Simulation summary

DD-PBE0 on HSE06 geometries predicts that S on C's site next to a vacancy of C in 4H-SiC (P63mc) (4H polytype, charge +1, spin 1/2, on the hexagonal site of C and the quasi-cubic site of C, about Cs symmetry, nucleus: Si with 3 C at 1.88 to 1.91 Å, with the most spin, mean of 2 alike) (remark: the isotropic part lacks core polarization) has a ²⁹Si isotropic hf coupling (A_xx + A_yy + A_zz)/3 of -211 MHz and an axial component b of the ²⁹Si hyperfine tensor (A∥ = a + 2b) of -28.4 MHz.
HSE06 hybrid DFT predicts that cadmium incorporated on the silicon sublattice (Cd_Si) in alpha-quartz silica (charge +2, spin 2, about C2 symmetry, nucleus: Si with 4 O at 1.60 to 1.63 Å, 3.59 Å from the atom with the most spin, mean of 2 alike) (remark: a lower, rearranged state exists; the ground state is unsure; the isotropic part lacks core polarization) has a ²⁹Si isotropic hf coupling (A_xx + A_yy + A_zz)/3 of 0.85 MHz and an axial component b of the ²⁹Si hyperfine tensor (A∥ = a + 2b) of -0.12 MHz.